Calculated properties

| Formula | System | Theory | Remark | Log10 of the net rate per site in s⁻¹, ignoring competing reactions (250 °C) | Log10 of the net rate per site in s⁻¹, ignoring competing reactions (400 °C) | Log10 of the net rate per site in s⁻¹, ignoring competing reactions (550 °C) |
|---|---|---|---|---|---|---|
| hydroxylated m-HfO2(-111) (2.3 terminal OH/nm², 2.3 bridging OH/nm²) | reaction [C6H6N]* + MoCl5 → Cl* + [C6H6N]MoCl4 at a full inhibitor layer of aniline (bound by aniline + OH* → C6H6N* + H2O; 4.6 per nm²), 1.31 nm² surface unit cell, gas-phase pressure of 10 Pa | transition-state theory on optB88-vdW//r²SCAN+rVV10 | not checked against measurements; a higher saddle may lie on the way; an unconfirmed saddle; with estimated vibrations | -27.2 | -21.3 | -17.5 |